## In2Ga2P3As (Fmm2, no. 42), V_{As}⁰, 32 atoms per supercell
HSE06 results
calculated largest gap near EF: 0.676 eV
calculated ε(lowest unoccupied) − ε(highest occupied): 0.142 eV
net μ_spin per cell: 1 μB
largest local magnetic moment (spin contribution): 0.102 μB